ordered CuIn0.5Ga0.5O2 (space group P-6m2, #187) | HSE03 | calculated electronic band gap 1.42 eV
Hf2ZrS6 (space group P-3m1), +1.5% uniaxial strain along [1-100], other dimensions held | HSE06@PBE | calculated electronic band gap 1.74 eV